DFT results

A (111)-oriented surface of Fe (space group Fm-3m) (9.8 Å film) was studied in r2SCAN (remark: doubtful), where its density of states within about 0.2 eV of the Fermi level equals 1.697 states/eV per atom.

Within LDA, the (010) surface of Nb2AsP (space group Imm2) (5.1 Å film) is found to have a density of states within about 0.2 eV of the Fermi level of 0.917 states/eV per atom.

Within PBEsol, a (11-20)-oriented surface of CoCu (space group P-6m2) (3.7 Å film) is found to have a density of states within about 0.2 eV of the Fermi level of 1.089 states/eV per atom, a spin polarisation near the Fermi level of -64.13 % and a largest spin moment on one atom of 1.898 μB.

A (101) film of Ni2TlS2 (about 7 Å thick) was studied in PBEsol, where its density of states within about 0.2 eV of the Fermi level equals 0.957 states/eV per atom.

A (001)-oriented surface of orthorhombic Mo2C (7.8 Å film) was studied in revPBE, where its density of states within about 0.2 eV of the Fermi level equals 0.782 states/eV per atom.

A (111)-oriented surface of α-Sn (15.1 Å film, hydrogen-capped) was studied in PBEsol+D3 (remark: doubtful), where its density of states within about 0.2 eV of the Fermi level equals 0.022 states/eV per atom.

Within PBE, a (11-20)-oriented surface of ZrNbN2 (space group P-6m2) (4.6 Å film) is found to have a density of states within about 0.2 eV of the Fermi level of 0.786 states/eV per atom.

A (11-20)-oriented surface of MgAu2PbSn2 (space group R3m) (6.9 Å film) was studied in PBEsol (remark: doubtful), where its density of states within about 0.2 eV of the Fermi level equals 0.457 states/eV per atom.